DFT results

SbVC2 (P63mc) | PBE+D3(BJ) (remark: doubtful: the gap is so narrow that the bands may be crossed or inverted) | calculated smallest valence-to-conduction band gap at the same k-point: 0.714 eV